Task: estimate the DFT (PBEsol) result for orthorhombic K₂Te₃ (Pnma, No. 62) (+3.6% shear, axes [010] and [001]).
Answer: mean distance to the nearest neighbour 3.094 Å, shortest distance from K to its first shell of neighbours 3.453 Å and longest distance from K to its first shell of neighbours 3.979 Å

Q: What does DFT (PBE) give for AlN (lattice fixed to that of GaN)?
A: The mean distance to the nearest neighbour is 1.965 Å and the mean distance from the Al site to its 4 nearest neighbours is 1.971 Å.

Task: estimate the DFT (PBEsol) result for cubic Cs₂AgYCl₆ (Fm-3m, No. 225) (lattice fixed to that of Cs₂NaYCl₆).
Answer: mean distance to the nearest neighbour 2.858 Å and mean distance from the Ag site to its 6 nearest neighbours 2.710 Å

Q: What does DFT-LDA give for rhombohedral GaAl₃P₃As (R3m, No. 160) (uniaxial ε_[0001] = +2.4%, ε_⊥ = 0)?
A: The mean distance to the nearest neighbour is 2.384 Å, the shortest distance from Al to its first shell of neighbours is 2.378 Å and the longest distance from Al to its first shell of neighbours is 2.477 Å.

Q: What does PBE+D3(BJ) give for hexagonal LiGaSSe (P-6m2, No. 187) (lattice fixed to that of InGaSSe)?
A: The mean distance to the nearest neighbour is 2.427 Å and the mean distance from the Li site to its 4 nearest neighbours is 2.712 Å.

Q: What does DFT (PBEsol) give for tetragonal MnFe₃N (P4/mmm, No. 123) (+4.5% shear, axes [001] and [110])?
A: The mean distance to the nearest neighbour is 2.005 Å, the shortest distance from Mn to its first shell of neighbours is 1.831 Å and the longest distance from Mn to its first shell of neighbours is 1.831 Å.

Task: estimate the DFT (PBE) result for orthorhombic Ti₂NbVO₈ (Cmm2, No. 35) (uniaxial ε_[010] = +3.6%, ε_⊥ = 0).
Answer: mean distance to the nearest neighbour 1.920 Å, shortest distance from O to its first shell of neighbours 1.865 Å and longest distance from O to its first shell of neighbours 2.172 Å

Task: estimate the r2SCAN meta-GGA result for Al4SbN3 (Cm) (on the lattice of Al4AsN3).
Answer: mean distance to the nearest neighbour 1.955 Å and mean distance from the Sb site to its 4 nearest neighbours 2.396 Å

Q: What does DFT (PBEsol) give for rhombohedral Mg₂Sn₃O₅ (R3m, No. 160) (lattice fixed to that of Mg₂Zn₃O₅)?
A: The mean distance to the nearest neighbour is 1.977 Å and the mean distance from the Sn site to its 4 nearest neighbours is 2.142 Å.

Q: What does r2SCAN meta-GGA give for Sn3Ge3Si6N16 (P1) (-2.25% biaxial strain in the (010) plane, other dimensions held)?
A: The mean distance to the nearest neighbour is 1.745 Å, the shortest distance from Ge to its first shell of neighbours is 1.784 Å and the longest distance from Ge to its first shell of neighbours is 1.903 Å.

Task: estimate the DFT (PBEsol) result for Ga3PSb2 (P3m1) (+3% uniaxial strain along [11-20], other dimensions held).
Answer: mean distance to the nearest neighbour 2.509 Å, shortest distance from Sb to its first shell of neighbours 2.606 Å and longest distance from Sb to its first shell of neighbours 2.665 Å

Task: estimate the DFT-LDA result for cubic La₂RuSbO₆ (Fm-3m, No. 225) (lattice fixed to that of La₂RuMnO₆).
Answer: mean distance to the nearest neighbour 2.065 Å and mean distance from the Sb site to its 6 nearest neighbours 1.899 Å

Task: estimate the DFT (PBE) result for BaCaTi2O6 (P4mm) (+3% biaxial strain in the (001) plane, other dimensions held).
Answer: mean distance to the nearest neighbour 2.044 Å, shortest distance from Ba to its first shell of neighbours 2.762 Å and longest distance from Ba to its first shell of neighbours 2.894 Å

Task: estimate the DFT (PBEsol) result for cubic MgNiCr₄O₈ (F-43m, No. 216) (+3.6% equibiaxial strain in (111), other strain components zero).
Answer: mean distance to the nearest neighbour 2.005 Å, shortest distance from O to its first shell of neighbours 1.988 Å and longest distance from O to its first shell of neighbours 2.056 Å

Q: What does DFT (PBEsol) give for a sheet of PbSnGeTe4 (+0.8% biaxial strain in its plane)?
A: The mean distance to the nearest neighbour is 2.944 Å, the height between the outermost atoms is 10.96 Å, the shortest distance from Ge to its first shell of neighbours is 2.857 Å and the longest distance from Ge to its first shell of neighbours is 3.040 Å.

Task: estimate the DFT (PBEsol) result for trigonal Cr₂WHfN₄ (P3m1, No. 156) (-3% equibiaxial strain in (0001), other strain components zero) (remark: doubtful).
Answer: mean distance to the nearest neighbour 2.044 Å, shortest distance from Cr to its first shell of neighbours 1.971 Å and longest distance from Cr to its first shell of neighbours 2.057 Å